DFT results

Crystal; Symmetry; Case; Method; Result
Cu (copper); Fm-3m, cubic; ordered substitutional alloy with As occupying 1/16 of the Cu sites, neutral Im-3m Cu15As cell, [110] uniaxial tensile loading, all other stresses relaxed to zero; DFT (r2SCAN); "transverse strain along [001] at 1% tensile strain -0.8 %; transverse strain along [001] at 2.5% tensile strain -2.1 %; transverse strain along [001] at 5% tensile strain -4.4 %; transverse strain along [001] at 6.2% tensile strain -5.7 %; transverse strain along [001] at 7.5% tensile strain -7.0 %; transverse strain along [001] at 8.8% tensile strain -8.4 %"
Ge (germanium); Fd-3m, cubic; ordered substitutional alloy with C occupying 1/16 of the Ge sites, F-43m Ge15C cell, zero net charge, [111] tensile loading, transverse and shear stresses relaxed; DFT (r2SCAN); "lateral strain normal to both the tensile axis and [1-10] at 1% elongation -0.2 %; lateral strain normal to both the tensile axis and [1-10] at 2.5% elongation -0.4 %; lateral strain normal to both the tensile axis and [1-10] at 5% elongation -0.7 %; lateral strain normal to both the tensile axis and [1-10] at 7.5% elongation -1.0 %; lateral strain normal to both the tensile axis and [1-10] at 10% elongation -1.2 %; lateral strain normal to both the tensile axis and [1-10] at 12.5% elongation -1.4 %"